{"formula": "zircon-type yttrium vanadate", "expt.": "band gap 3.8 eV", "xc": "HSE06", "calculated direct band gap [eV]": 4.50}
{"formula": "bismuth sulphide", "sg": "#62", "expt.": "Bi2S3 (Pnma): smallest direct gap 1.7 eV (electrodeposited film)", "xc": "r²SCAN+D4", "calculated direct band gap [eV]": 1.54}